- nickel zinc boride (Ni₂ZnB) [C2/m, #12], face: (3 1 0), rich: Zn: DFT (r2SCAN) E_surf of the energetically preferred (310) termination in the Zn-rich limit 1.86 J m⁻²